Simulation summary

formula & system & theory & remark & Gibbs free energy change for the reaction at 25 °C [kJ mol⁻¹] \\
\hline
H$_{2}$O + Si(OH)$_{3}$(SiF$_{3}$) → SiHF$_{3}$ + Si(OH)$_{4}$ (in water) & 1 M undissociated species in pure water, implicit solvent only & PBE0-D3(BJ)/SMD//B3LYP-D4 & checked against only a few measurements & -120.6 \\
HF + Ge(OH)(SiH$_{3}$)$_{3}$ → H$_{2}$O + GeF(SiH$_{3}$)$_{3}$ (in water) & 1 M undissociated species in pure water, implicit solvent only & LC-ωPBE-D3(BJ)/SMD//B3LYP-D4 & checked against only a few measurements; the continuum hydrates HF too weakly & -30.7 \\
NH$_{2}$OH + SiH(GeH$_{3}$)$_{3}$ → Si(GeH$_{3}$)$_{3}$(ONH$_{2}$) + H$_{2}$ (in water) & 1 M undissociated species in pure water, implicit solvent only & ωB97M-V/C-PCM//B3LYP-D4 & checked against only a few measurements & -37.3 \\
the aqueous reaction Si(CH3)2(NH2)(NHSiH3) + H2O2 → Si(CH3)2(NH2)(OOH) + SiH3(NH2) & undissociated molecules at 1 mol/L in pure water, no explicit solvent & PBE0-D3(BJ)/SMD//B3LYP-D4 & checked against only a few measurements & -25.0 \\